Q: What does optB88-vdW//rev-vdW-DF2 give for *CH2CH → *CH2C + *H on Al3Ta(110) (Al-terminated) (remark: the same calculation in rev-vdW-DF2 missed its lab check)?
A: The energy barrier for the surface reaction from the adsorbed initial state is 0.82 eV.

Task: estimate the HSE06 on r2SCAN geometries result for an In atom (bonded to 5 O; 3.90 Å from the defect) at an O vacancy holding one H (charge +1; as H on metal; the missing O was bonded to 2 In and 1 Zn; nearest metals In at 2.1 Å, In at 2.1 Å, Zn at 2.2 Å, In at 3.2 Å and Zn at 3.2 Å) in amorphous mixed oxide of indium, gallium and zinc in the atomic proportions 5:1:3 (remark: such values missed their lab check, which had only other elements; a learned potential made the glass).
Answer: ¹¹⁵In quadrupole coupling C_Q (eQV_zz/h) 184 MHz

Q: What does ωB97X-D3(BJ) give for an intermediate complex in the ligand exchange TaI5 + AlCl3 → TaClI4 + AlCl2I in the gas phase (spin singlet, original and newly formed bonds coexisting)?
A: The molar entropy at 298 K and 1 bar referenced to the isolated reactants is -169.0 J/(mol K) and the overall charge on the first reactant's atoms by Hirshfeld (stockholder) partitioning is 0.18 e.

Task: estimate the transition-state theory on optB88-vdW//r2SCAN+rVV10 result for the reaction O-[C4H12NSi]* + MoO2Cl2 → O-MoOCl2(O[C4H12NSi])* at a full inhibitor layer of bis(dimethylamino)dimethylsilane (bound by SiMe2(NMe2)2 + H* → SiC4H12N* + C2H7N; 2.0 per nm²), less one molecule per cell, on β-Si3N4(0001) with 6.0 OH and 6.0 NH per nm² (1.50 nm² cell, gas at 10 Pa) (remark: not checked against measurements; the product can fall back, so it assumes a further step that takes 1 s; the slab has a lower form; with estimated vibrations).
Answer: log10(net TOF / s⁻¹) at 250 °C, without competing reactions -13.2, log10(net TOF / s⁻¹) at 400 °C, without competing reactions -10.3 and log10(net TOF / s⁻¹) at 550 °C, without competing reactions -9.8

Q: What does r2SCAN meta-GGA give for a Zn atom (bonded to 4 O; 2.92 Å from the defect) at an O vacancy holding two H (charge +2; as one H on metal and a hydroxyl; the missing O was bonded to 1 In and 3 Zn; nearest metals Zn at 1.7 Å, Zn at 2.2 Å, Zn at 2.2 Å, In at 2.5 Å and Zn at 3.0 Å) in amorphous mixed oxide of indium, gallium and zinc in the atomic proportions 2:1:3 (remark: not checked against measurements; a learned potential made the glass; without the cell's charged background, about 0.2 eV higher per unit of positive charge; with the core hole its sign may differ)?
A: The initial-state contribution to the Zn 1s binding energy shift from the average over Zn atoms in the defect-free film is 0.56 eV and the initial-state ΔBE(Zn 1s) vs. the same atom without the defect is 0.04 eV.

Q: What does r2SCAN ΔSCF on r2SCAN+rVV10 geometries give for a surface N atom (bonded to 5 Ti, and to Zr of the adsorbate; 0.2 Å above the adsorbate-free surface's top heavy atom) beside intact adsorbed ZrCp(NMe2)3 on bare TiN (100) substrate (at a coverage of 0.86/nm²) (remark: its lab check passed, but had no case like this)?
A: The N 1s XPS peak position on a Fermi-referenced binding-energy scale calibrated with one measured line is 397.32 eV, the nitrogen 1s core-electron binding energy shift (ΔCEBE) from the same level in the substrate is 0.11 eV, the N 1s initial-state shift vs. the substrate line is 0.19 eV and the N 1s core-level shift from the substrate line (final-state part only) is -0.08 eV.

Q: What does CCSD(T)//ωB97X-D3(BJ) give for the Fe⁺ + H⁻ ion-pair channel in gas-phase electron–FeH collisions (remark: not checked against measurements; spin-contaminated; a ground state's spin is unsure)?
A: The 0 K thermochemical threshold energy is 8.93 eV.

Q: What does rev-vdW-DF2//r2SCAN+rVV10 give for bis(cyclopentadienyl)cobalt adsorbed on a full inhibitor layer of acetylacetone (enol) (bound by Hacac → C5H7O2* + ½ H2; 2.7 per nm²), less one molecule per cell, on clean Cu(111) surface (A = 1.48 nm² per cell) (remark: not checked against measurements)?
A: The molecular E_ads, negative for exothermic adsorption is -1.04 eV.

Task: estimate the rev-vdW-DF2 result for *SiCl4 → *SiCl3 + *Cl on Mo3Si(110) (Si-terminated) (remark: this method missed its lab check; DFT didn't follow the whole path).
Answer: energy barrier for the surface reaction from the adsorbed initial state 0.26 eV and Ea,app (from the gas-phase reactant) -0.17 eV

Task: estimate the r2SCAN+rVV10 result for a cluster of 2 Pd atoms on a 1L h-BN sheet (energetically best mounded or standing shape).
Answer: d_min(Pd-Pd) in the cluster 2.44 Å, minimum distance to surface N atoms 2.29 Å, total Bader charge of the cluster 0.00 e, sum of the Hirshfeld spin moments of the cluster atoms 1.9 Bohr magnetons and binding energy of the cluster to the surface, relative to the free cluster in the same frozen geometry (positive if bound) 0.92 eV

Task: estimate the r2SCAN meta-GGA result for amorphous TiSi2O6 with one added Al atom (total charge +3, EF halfway between the band edges, sample mean over cells with the metal at each cell's lowest-energy site) (remark: not checked against measurements; a learned potential made the glass).
Answer: E_sol (ref. bulk Al) -3.10 eV and solution energy with a gas-phase Al atom as reference -6.69 eV

Task: estimate the HSE06 hybrid DFT result for polar Pca2₁ Hf0.75Zr0.25O2 containing Sr on 3.12% of cation sites together with compensating O-site vacancies on 1.56% of O sites (fully relaxed Hf23Zr8SrO63 supercell, one special quasi-random structure).
Answer: average low-frequency dielectric constant at constant strain 21.9, static dielectric constant for E ∥ a (long axis), clamped cell 19.4, κ along b (static, fixed strain) 23.0 and static dielectric constant parallel to the polarization axis c at constant strain 23.3

Task: estimate the HSE06 on r2SCAN geometries result for a Ga atom (bonded to 4 O; 3.81 Å from the defect) at interstitial H (charge -1; as a hydroxyl; nearest metals Zn at 2.3 Å, Zn at 2.5 Å, In at 2.5 Å, In at 2.8 Å and Ga at 3.0 Å) in amorphous mixed oxide of indium, gallium and zinc in the atomic proportions 3:1:1 (remark: such values missed their lab check; a learned potential made the glass; metals trap two of the electrons, and in HSE06 such forms are almost never as stable as charge +1; includes a lasting rearrangement of the glass).
Answer: ⁷¹Ga quadrupole coupling constant (C_Q) -10.3 MHz

Q: What does ωB97X-D3(BJ) give for the gas-phase ligand-exchange reaction RuCl2(CO)3 + AlH3 → RuHCl(CO)3 + AlH2Cl?
A: The length of the new ruthenium–hydrogen bond in the first reaction product is 1.54 Å, the Mayer bond order (MBO) of the newly formed Ru–H bond in the first product is 0.92, the Hirshfeld charge of Ru in the first product is 0.27 e, the d(Al–Cl) of the new bond in the second product is 2.10 Å, the Mayer bond order between the newly bonded Al and Cl atoms in the second product is 1.18 and the Hirshfeld (stockholder) charge on the second product's Al atom is 0.52 e.

Q: What does rev-vdW-DF2 give for CH3CH(CH3)N* on Al-terminated θ-CuAl2(001)?
A: The shortest adsorbate-to-substrate N–Al bond distance is 1.94 Å, the r(C–C) within the adsorbate is 1.53 Å and the internal C-N bond length of the adsorbate is 1.49 Å.

Q: What does r2SCAN + spin-orbit coupling give for LuAu4 in I4/m (at the r2SCAN equilibrium geometry)?
A: The ⟨vF⟩ is 8.71 ×10⁵ m/s.

Task: estimate the HISS result for N_O accompanied by added F near the interface of an a-SiO2 layer on a-InGaZnO4 (model #2) (depth in a-InGaZnO4 = 1.5 Å, relative to interface 1) (remark: one site in one model; shallow levels aren't counted; includes a wider rearrangement of the stack; its depth differs with its charge).
Answer: equilibrium charge state for EF = E_VBM of a-InGaZnO4 4 e and stable charge state at the CBM of amorphous InGaZnO4 0.00 e

Task: estimate the PBE0-D3(BJ)/SMD//B3LYP-D4 result for the aqueous cleavage of the Si-N bond of SiF2-NH in the ring SiF2NH(SiH2NH)2 (a cluster model of silicon nitride) by water (neat H₂O, associative path, 3 added explicit H₂O) (remark: this method missed its lab check).
Answer: Gibbs free energy change for forming the third intermediate (adduct) from the isolated reactants at 25 °C 4.4 kJ mol⁻¹, G(TS4) − G(separated reactants) for Si-N cleavage at 25 °C 9.8 kJ mol⁻¹ and G(product complex) − G(separated reactants) at 25 °C -35.2 kJ mol⁻¹

Task: estimate the transition-state theory on rev-vdW-DF2//r2SCAN+rVV10 result for the reaction O-H* + Hf(MeCp)2Me(OMe) → O-Hf(MeCp)2Me* + MeOH (Hf(MeCp)2Me(OMe) = methoxo(methyl)bis(methylcyclopentadienyl)hafnium) at a full inhibitor layer of aniline (bound by aniline + OH* → C6H6N* + H2O; 4.2 per nm²), less one molecule per cell, on a-HfO2 (6.7 OH/nm²) (1.19 nm² supercell, gas pressure 10 Pa) (remark: not checked against measurements; a surface atom is drawn up, over an unknown barrier; an unconfirmed saddle; one patch of a glass that a learned potential made; with estimated vibrations).
Answer: Arrhenius activation energy of the reaction from the adsorbed state at 250 °C 2.08 eV, log10 of the forward rate constant from the adsorbed state (s⁻¹) at 250 °C -9.2, log10(k_rev/s⁻¹) at 250 °C 6.8 and log10 of the reactive sticking coefficient at 250 °C -22.0

Q: What does HSE06 on r2SCAN geometries give for an O atom (bonded to 2 In and 1 Ga; 3.03 Å from the defect) at an O vacancy (charge 0; the missing O was bonded to 2 In and 1 Ga; nearest metals In at 1.7 Å, In at 1.7 Å, Ga at 2.6 Å, Ga at 3.1 Å and Ga at 3.3 Å) in amorphous In-Ga oxide (In:Ga = 2:1) (remark: such values missed their lab check; a learned potential made the glass; it may ionize in a larger cell)?
A: The ¹⁷O C_Q is 5.64 MHz.

Task: estimate the a mean-field microkinetic model on rev-vdW-DF2 (worse than guessing on published processes) result for thermal ALD of TaN on N-terminated ε-TaN(10-11) from TaF5, then NH3, then H2 (doses: 10 Pa for 2 s then 100 Pa for 10 s then 100 Pa for 10 s, with 5 s purges) (remark: this model missed its lab check; the model lacks some of a nitride's states, so a lack of growth may be false; by-products leave only because the model's crowding weakens their binding; a dose's limit may be the assumed depth at some temperatures).
Answer: onset temperature of the ALD window in a scan from 50 to 400 °C 325 °C and upper edge of the ALD window within the scanned range of 50 to 400 °C 400 °C

Q: What does harmonic transition-state theory on optB88-vdW//rev-vdW-DF2 give for bond scission in CH2NC* to give CH2* and CN* on a β-Mo2N(001) slab terminated by Mo and N atoms (remark: the same calculation in rev-vdW-DF2 missed its lab check on barriers)?
A: The log10 of the reverse reaction rate per site in s⁻¹ at unit coverages and 300 °C is -0.1.

Q: What does r2SCAN+rVV10 give for Zn-Hf co-doped wurtzite AlN with 8.33% Zn and 8.33% Hf on the cation sites ((0001) film, -3% biaxial strain, one Al40Zn4Hf4N48 SQS) (remark: this method missed its lab check)?
A: The ε∞ (E ⊥ c) is 4.58 and the ion-clamped dielectric constant parallel to c is 4.92.

Q: What does transition-state theory on rev-vdW-DF2//r2SCAN+rVV10 give for the reaction [S]* + Ru(tmm)(CO)3 → [S]Ru(tmm)(CO)2* + CO (Ru(tmm)(CO)3 = tricarbonyl(trimethylenemethane)ruthenium) at a full inhibitor layer of butanethiol (bound by BuSH → C4H9* + S* + ½ H2; 2.7 per nm²) on clean W(110) surface (1.48 nm² supercell, gas pressure 10 Pa) (remark: not checked against measurements; from a constrained structure, not a true saddle; with estimated vibrations)?
A: The log10(net TOF / s⁻¹) at 150 °C, without competing reactions is -10.2, the log10(net TOF / s⁻¹) at 250 °C, without competing reactions is -8.7 and the log10(net TOF / s⁻¹) at 350 °C, without competing reactions is -7.8.